Computed values

1. ordered NiTe0.5Se1.5, neutral Te vacancy in a sheet, 36-atom cell: HSE06 DOS within ~0.4 eV of EF 0.204 states/eV per atom